Calculated properties

Al2AsSb [R3m], (11-20) surface, 6.3 Å film; PBE; electron affinity: 4.94 eV
PbO [P4/nmm], sheet, 2 layers; LDA; electron affinity: 2.65 eV
ordered In0.5Ga0.5Se [P3m1, #156], sheet, 2 ML; r2SCAN; electron affinity: 4.51 eV
MgCd2Se3 [I-4m2, #119], (100)-oriented surface, 4.3 Å thick; PBEsol; electron affinity: 3.77 eV